| formula | symmetry | functional | remark | mixing energy relative to MgHg₂Zn₃S₆ and MgHg₂Be₃S₆ in the Cm structure [meV atom⁻¹] |
|---|---|---|---|---|
| ZnBe₂Hg₂MgS₆ | Cm, monoclinic | r2SCAN50 | doubtful: it includes the strain energy of another functional's geometry | 4.045 |